Calculated properties

Compound	Case	Functional	Remark	Result
hydroxylated (0001) surface of wurtzite ZnO with 5.6 bridging OH groups per nm²	Ta atom (in C8H24N4Ta; bonded to 4 N, and to 2 O of the surface) of the adsorbed product of the step O-H* + Ta(NMe2)5 → O-Ta(NMe2)4* + HNMe2, coverage 0.92 per nm²	HSE06 ΔSCF on r²SCAN+rVV10 geometries	not checked against measurements; the slab has an unscreened polarization field; the product may have lower forms; less sure for a transition metal in a compound	Ta 4f7/2 core-level shift vs. Ta bonded to 5 N in gas-phase pentakis(dimethylamido)tantalum -1.86 eV
bare θ-TaN(0001), ending in Ta	surface Ta atom (bonded to 3 N, and to Cl of the adsorbate; level with the adsorbate-free surface's top heavy atom; one of 2 alike) beside reacted SiMe3Cl (split into C2H6Si (on Ta), CH3 (on Ta) and Cl (on Ta)), coverage 1.12 per nm²	r²SCAN ΔSCF on r²SCAN+rVV10 geometries	its lab check passed, but had no case like this; the surface is metastable, as it has a lower form; other products may be lower	Ta 4f7/2 BE shift from the substrate signal -0.80 eV; initial-state contribution to the Ta 4f7/2 core-level shift relative to the substrate peak -0.29 eV; Ta 4f7/2 final-state shift vs. the substrate line -0.51 eV
bare Ir(111)	Ta atom (in C8H24N4Ta; bonded to 4 N, and to 2 Ir of the surface) of the adsorbed product of the step Ta(NMe2)5 → Ta(NMe2)4* + NMe2*, coverage 0.98 per nm²	r²SCAN ΔSCF on r²SCAN+rVV10 geometries	not checked against measurements; the product may have lower forms; less sure for a transition metal in a compound	core-level Ta 4f7/2 binding-energy shift (relative to Ta bonded to 5 N in gaseous Ta(NMe2)5, after adding the adsorbate-free surface's work function) 0.38 eV; initial-state part of the Ta 4f7/2 shift (relative to Ta bonded to 5 N in gaseous Ta(NMe2)5, after adding the adsorbate-free surface's work function) 2.80 eV; final-state (screening) part of the Ta 4f7/2 shift (relative to Ta bonded to 5 N in gaseous Ta(NMe2)5, after adding the adsorbate-free surface's work function) -2.42 eV
pristine NiSi(010) in the Pnma setting with b as the smallest lattice parameter	Ta atom (in C8H24N4Ta; bonded to 4 N, and to 2 Ni of the surface) of reacted Ta(NMe2)5 (split into C8H24N4Ta (on Ni and Si) and C2H6N (on Ni and Si)), coverage 0.44 per nm²	r²SCAN ΔSCF on r²SCAN+rVV10 geometries	not checked against measurements; the thin slab distorts; the surface is metastable, as it has a lower form; other products may be lower; less sure for a transition metal in a compound	core-level Ta 4f7/2 binding-energy shift (relative to Ta bonded to 5 N in gaseous Ta(NMe2)5, after adding the adsorbate-free surface's work function) -0.36 eV; initial-state part of the Ta 4f7/2 shift (relative to Ta bonded to 5 N in gaseous Ta(NMe2)5, after adding the adsorbate-free surface's work function) 2.31 eV; final-state (screening) part of the Ta 4f7/2 shift (relative to Ta bonded to 5 N in gaseous Ta(NMe2)5, after adding the adsorbate-free surface's work function) -2.67 eV
fluorinated m-HfO₂(-111) at a coverage of 18.3 F atoms nm⁻²	Ta atom (bonded to 5 Cl, and to F of the surface) of intact adsorbed TaCl5, coverage 0.76 per nm²	HSE06 ΔSCF on r²SCAN+rVV10 geometries	not checked against measurements; the surface is metastable, as it has a lower form; partly dissociated, with a bond stretched by over 18%; a bond of the surface opens; less sure for a transition metal in a compound	ΔBE(Ta 4f7/2) vs. gas-phase TaCl₅ (reference Ta bonded to 5 Cl) 0.57 eV
uncovered (111) face of aluminum	Ta atom (bonded to 5 Cl, and to 4 Al of the surface) of intact adsorbed TaCl5, coverage 0.91 per nm²	r²SCAN ΔSCF on r²SCAN+rVV10 geometries	not checked against measurements; less sure for a transition metal in a compound	XPS chemical shift of Ta 4f7/2 vs. Ta bonded to 5 Cl in TaCl₅(g) (adsorbate-free surface work function added) -5.81 eV; tantalum 4f7/2 chemical shift (initial-state part, relative to tantalum bonded to 5 Cl in TaCl₅ vapour, after adding the work function of the surface without adsorbates) -2.41 eV; final-state (FS) term of the Ta 4f7/2 CLS (ref. Ta bound to 5 Cl in TaCl₅ gas, adsorbate-free surface WF added) -3.40 eV
bare TiN(100)	Ta atom (in Cl4Ta; bonded to 4 Cl, and to N of the surface) of the adsorbed product of the step TaCl5 → TaCl4* + Cl*, coverage 0.86 per nm²	PBEsol ΔSCF on r²SCAN+rVV10 geometries	not checked against measurements; the product may have lower forms; less sure for a transition metal in a compound	XPS chemical shift of Ta 4f7/2 vs. Ta bonded to 5 Cl in TaCl₅(g) (adsorbate-free surface work function added) -6.61 eV